According to DFT-HSE06, Si4Ge3Sn (Cmm2) has a computed band gap E_g of 0.63 eV.
At the DFT-PBEsol level, In2GaAlSb2As2 (Cm) (-0.8% uniaxial strain along [001]) shows a strain energy per atom of 0.434 meV atom⁻¹ and a tension-positive uniaxial stress of -0.579 GPa.
At the rev-vdW-DF2 level, Al6Se5S (P3m1) (+1.5% biaxial strain in the (0001) plane) shows a hole conductivity effective mass (directional harmonic mean) of 0.401 m_e, a strain energy per atom of 3.641 meV atom⁻¹ and a ⟨σ_∥⟩ (tension positive) of 1.606 GPa.
At the DFT (LDA) level, Cu₂MnSn (#225) (++−− spin pattern) shows a magnetic moment of 0.00 μ_B/atom. In the lab, Cu2MnSn (Fm-3m) shows a saturation moment per atom of 1.02 μB (printed as average moment per Mn atom).
At the DFT-PBEsol level, Rb₂O₈IBr (#119) shows a computed band gap E_g of 2.33 eV.
At the vdW-DF2 level, FePt₂Pd₆ (#12) (+3% shear deformation between [001] and [010]) shows a magnetic moment of 0.54 μ_B/atom.
At the DFT-r2SCAN level, ordered SnS₀.₂Te₀.₈ (#166) shows an atomic volume of 30.6 Å³ per atom.
At the Stillinger-Weber (force field) level, HgCd₂S₂Se (#160) shows an arithmetic mean of the Voigt and Reuss shear moduli of 32.13 GPa, a modulus of elasticity (Hill average) of 81.51 GPa, an elastic modulus C11 of 103.4 GPa, an elastic modulus C12 of 36.80 GPa, an elastic modulus C13 of 34.40 GPa and an elastic modulus C33 of 109.6 GPa.
According to PBEsol+SOC, Hf₂Mn₄Al₃ (#164) (ISPIN = 1) has a N(E) within ~0.4 eV of E_F of 1.245 states/eV per atom and an energy referenced to the solution from a ferromagnetic initial guess of 82.88 meV per Mn atom.
According to EAM (force field), Fe₂Co₇Pt₃ (#8) has a K_0 of 186 GPa.
According to N12, ordered Al₀.₂₅Ga₀.₇₅N (#38) (in the unit cell of AlIn₃N₄) has a m_e* of 0.12 m_e.
At the DFT (LDA) level, CH₃Cl (#36) (at p = 1.5 GPa) shows a computed E_g^dir of 5.596 eV.
At the rev-vdW-DF2 level, GeF4 (I-43m) (at 1 GPa) shows a computed E_g^dir of 5.391 eV.
At the AM05 level, CdSnSTe (#160) (remark: doubtful: it includes the strain energy of another functional's geometry) shows a total energy with respect to the P21/m-ordered phase of 0.412 meV atom⁻¹.
At the HSEsol level, NdPd₂Sn₂ (#139) (remark: doubtful: the run may have ended in a false, metastable or unconverged electronic or spin state) shows a magnetic moment of 0.75 μ_B/atom.
At the BLYP level, Mn₃CuAl₄ (#47) (biaxial ε_∥ = -2.4%, (001) plane) shows a magnetic moment of 0.60 μ_B/atom.